| compound | space group | case | experiment | theory | result |
|---|---|---|---|---|---|
| manganese iridium silicide MnIrSi | Pnma | (102) slab | - | r2SCAN | surface energy per unit area 2.06 J/m^2 |
| titanium technetium oxide Ti₂TcO₆ | P2/m | (100) slab | - | r2SCAN | surface energy per unit area 1.01 J/m^2 |
| Sr-Cu-In compound SrCuIn₅ | C2/c | - | - | r2SCAN | ρ 6.71 g cm⁻³; E_compound − E_competing phases 3 meV atom⁻¹; cohesive energy E_c 2.84 eV atom⁻¹; density of states at the Fermi level 0.26 per eV per atom |
| Ti-Mn-Al compound Ti₄Mn₅Al | P4/m | - | - | r2SCAN | volume per atom 14.5 Å³/atom |
| holmium gallium aluminum silicide Ho₄Ga₂AlSi₂ | Cmcm | - | - | r2SCAN | volume per atom 21.3 Å³/atom |
| FeCrS3 | R3c | - | - | HSE06 | calculated bandgap energy 1.37 eV |
| strontium lanthanum antimonide Sr₃La₂Sb₄ | P2₁2₁2₁ | - | - | r2SCAN | volume per atom 35.4 Å³/atom |
| manganese dibromide | P3̄m1 | - | bulk modulus 18.7 GPa | r2SCAN+U+rVV10 | bulk modulus B 22 GPa |